Simulation summary

Calculations on ReMo3S3Se2Te3 [Cm] with SevenNet-l3i5 (machine-learned potential) (remark: doubtful: it includes the strain energy of another functional's geometry) yield a ΔH_mix relative to Mo4S3Se2Te3 (Cm) and Re4S3Se2Te3 (Cm) of 1.202 meV atom⁻¹. With DFT (PBE), we obtain for MoRe3S3Se2Te3 [Cm] (remark: doubtful: it includes the strain energy of another functional's geometry) a ΔH_mix relative to Mo4S3Se2Te3 (Cm) and Re4S3Se2Te3 (Cm) of 8.367 meV atom⁻¹.